Computed values

According to DFT (PBEsol), tetragonal Na2O (disodium oxide) in P4_2/mnm, No. 136 has an E_f of -1.19 eV per atom. When Na2O (Fm-3m) is measured, the formation enthalpy is -414.22 kJ/mol (298.15 K).